DFT results

DFT (PBEsol) predicts that the (100) surface plane of tetragonal N1 O1 Sb1 Th2 in I-4m2, no. 119 (film 12.0 angstroms in thickness) has a work function of 3.10 eV.

MACE-MPA-0+D3(BJ) (machine-learned potential) gives H4Hg2N2BrCl in Pmm2 a bulk modulus of 31 GPa.

BEEF-vdW predicts that gallium on the cadmium site (GaCd) (site 2 of 2) in monoclinic Cd1 O2 Zn1 in P2, no. 3 (1 out of 6) has a substitution energy of -1.33 eV.

DFT (PBEsol) predicts that selenium on the oxygen site (SeO) (3-fold site) in rhombohedral Mg1 Ni4 O8 in R-3m, no. 166 (1 out of 16) (remark: not the ground state; doubtful: the moment doesn't fit the electron count, so bands are partly filled on this k-mesh) has a net spin moment of the cell of 3.823 μB and a largest spin moment on one atom of 1.528 μB.

HSEsol gives the (11-20) surface plane of trigonal Hg1 S2 Sn1 in P-3m1, no. 164 (film 10.9 angstroms in thickness) (remark: doubtful) a work function of 4.45 eV.

DFT (r2SCAN) predicts that the (101) surface of LiYF4 in I41/a (9.3 Å film) (remark: doubtful: the cell's symmetry or starting geometry may have kept it from a lower structure) has an electron affinity of 1.00 eV.

r2SCAN-L gives a neutral selenium vacancy (VSe) in monoclinic As1 Cl1 Se1 in C2/m, no. 12 (36-atom supercell, elemental reference states) (remark: doubtful: it includes the strain energy of another functional's geometry) a formation energy of 0.93 eV.

DFT (LDA) gives the (100) surface of YIr2GaSi in P4/nmm (10.2 Å film) a work function of 4.44 eV.

DFT (PBEsol) gives the (101) surface plane of tetragonal B2 V3 in P4/mbm, no. 127 (film 5.3 angstroms in thickness) a work function of 3.91 eV.

TASK predicts that a neutral sulfur vacancy (VS) (site 1 of 6) in trigonal Cd1 Hg1 S6 Zn4 in P3m1, no. 156 (36 atoms per supercell) has a calculated widest gap near the Fermi level of 1.988 eV and a calculated gap between filled and empty levels of 1.988 eV.

DFT (PBEsol) gives MnCo2Al3 in P4/mmm a lowest optical phonon at the zone centre (negative if imaginary) of 168.7 cm⁻¹.

DFT (r2SCAN) gives the (10-10) surface plane of hexagonal Al2 P1 Zr6 in P-62m, no. 189 (film 19.5 angstroms in thickness) a work function of 3.75 eV.

hybrid DFT (HSE06) gives the (11-20) surface of LiBaBi in P63/mmc (7.5 Å film) a mean distance to the nearest neighbour of 2.992 Å, a distance between the film's outermost nuclei of 5.011 Å and a shortest distance between two atoms of 2.670 Å.

DFT (r2SCAN) predicts that orthorhombic Fe1 O4 Sn1 Zn1 in Imma, no. 74 has a density of states within about 0.4 eV of the Fermi level of 0.170 states/eV per atom, a spin polarisation near the Fermi level of -89.63 % and a largest spin moment on one atom of 3.595 μB.

MACE-MPA-0 (machine-learned potential) gives a neutral palladium vacancy (VPd) (site 1 of 2) in tetragonal Fe1 Pd3 in I4/mmm, no. 139 (Fe-rich environment, 32 atoms per supercell) a formation energy of 1.05 eV.

DFT (PBEsol) predicts that orthorhombic Cu6 Fe1 Mn1 Sc8 in Fmmm, no. 69 has a volume of 16.1 Å³/atom.

DFT (r2SCAN) predicts that a neutral silver vacancy (VAg) (site 3 of 3) in monoclinic Ag2 Al1 Pd3 in C2/m, no. 12 (36 atoms per supercell) has a mean outward shift of the defect site's first shell of neighbours of -0.030 Å and a largest shift of a host atom of 0.068 Å.

hybrid DFT (HSE06) gives a neutral aluminum vacancy (VAl) (next to 6 Al, 7 Cu and 1 Ti) in monoclinic Al5 Cu7 Ti1 in C2, no. 5 (26 atoms per supercell) a density of states within about 0.4 eV of the Fermi level of 0.334 states/eV per atom.

r2SCAN+D3(BJ) gives monoclinic Cl2 H4 Mn1 S2 in C2/m, no. 12 a magnetic moment of 0.56 μB/atom.

TM predicts that NbW4S5Se5 in Cm (remark: doubtful: it includes the strain energy of another functional's geometry) has a formation energy of -0.82 eV/atom.

As measured, NbB2 (P6/mmm) has a = 3.086, c = 3.306 Å (AlB2 type, X-ray diffraction). DFT (PBEsol) predicts that AlB2-type NbB2 has a lattice constant a of 3.094 Å and a lattice constant c of 3.293 Å.

r2SCAN+D3(BJ) predicts that monoclinic Au1 Ga1 Ge1 Se4 in C2, no. 5 (remark: doubtful) has a hole mass (harmonic mean over directions) of 0.279 m_e.

DFT (r2SCAN) gives a 2D sheet of F7 In3 Se1 a lattice constant a of 6.849 Å and a height between the outermost atoms of 2.873 Å.

HSE12s gives manganese on the platinum site (MnPt) in trigonal In3 Pt2 in P-3m1, no. 164 (1 out of 12) a density of states within about 0.4 eV of the Fermi level of 0.225 states/eV per atom, a spin polarisation near the Fermi level of -2.42 %, a net spin moment of the cell of 4.287 μB and a largest spin moment on one atom of 4.501 μB.

rVV10 gives NbSn3S8 in P2/m a bulk modulus of 36 GPa.

PET-MAD-S 1.6 (machine-learned potential) predicts that the (100) surface plane of tetragonal Al5 Ni2 Zr1 in I4/mmm, no. 139 (film 8.0 angstroms in thickness) has a surface energy of 1.86 J/m2.

DFT (r2SCAN) predicts that HfZrPt2Pd4 in P4/mmm has a volume of 16.0 Å³/atom.

HISS gives the (11-20) surface plane of hexagonal C2 Mn1 Y1 in P6_3/mmc, no. 194 (film 8.4 angstroms in thickness) a magnetic moment of 0.80 μB/atom.

hybrid DFT (HSE06) gives the (010) surface plane of orthorhombic In5 P2 Sb3 in Immm, no. 71 (film 8.7 angstroms in thickness) a density of states within about 0.2 eV of the Fermi level of 0.482 states/eV per atom.

MACE-MPA-0 (machine-learned potential) gives the (100) surface plane of orthorhombic C1 Cs1 N1 Se1 in Pnma, no. 62 (film 12.1 angstroms in thickness) a surface energy of 0.15 J/m2.

MACE-MPA-0 (machine-learned potential) gives copper on the nickel site (CuNi) (site 3 of 3) in orthorhombic Ca2 Ir1 Ni4 Sb3 in C222, no. 21 (1 out of 12) a substitution energy of 0.23 eV.

DFT (PBEsol) gives MgIn2Se2Te2 in C2 a volume of 31.3 Å³/atom.